Computed values

Crystal, Space group, Functional, Result
CsPt(SO4)2, "P-1, no. 2", r2SCAN, mean Bader charge (Cs) 0.94 e; mean Bader charge (Pt) 1.32 e; mean Bader charge (S) 4.00 e; mean Bader charge (O) -1.28 e
C5H3CoN8NaO2, "C2/c, no. 15", r2SCAN+rVV10, mean Bader charge (Na) 0.89 e; mean Bader charge (Co) 1.33 e; mean Bader charge (C) 0.80 e; mean Bader charge (O) -1.28 e; mean Bader charge (N) -0.50 e; mean Bader charge (H) 0.12 e
delafossite AgCrO2, "R-3m, no. 166", r2SCAN+U, mean Bader charge (Ag) 0.52 e; mean Bader charge (Cr) 1.86 e; mean Bader charge (O) -1.19 e
Ba2ZnSi2S7, C2/c, r2SCAN+rVV10, mean Bader charge (Ba) 1.55 e; mean Bader charge (Zn) 0.98 e; mean Bader charge (Si) 2.69 e; mean Bader charge (S) -1.35 e
Ca2MgNiGa6, "P-3m1, no. 164", r2SCAN, mean Bader charge (Ca) 1.36 e; mean Bader charge (Mg) 1.53 e; mean Bader charge (Ni) -0.71 e; mean Bader charge (Ga) -0.59 e
Mn2Pd6Ag, "C2/m, no. 12", r2SCAN, mean Bader charge (Mn) 0.95 e; mean Bader charge (Pd) -0.31 e; mean Bader charge (Ag) -0.04 e
CoGaCrO4, "P4_122, no. 91", r2SCAN+U, mean Bader charge (Co) 1.39 e; mean Bader charge (Ga) 1.93 e; mean Bader charge (Cr) 1.88 e; mean Bader charge (O) -1.30 e
CaMnCoSi2, I-4m2, r2SCAN, mean Bader charge (Ca) 1.37 e; mean Bader charge (Mn) 0.30 e; mean Bader charge (Co) -0.43 e; mean Bader charge (Si) -0.62 e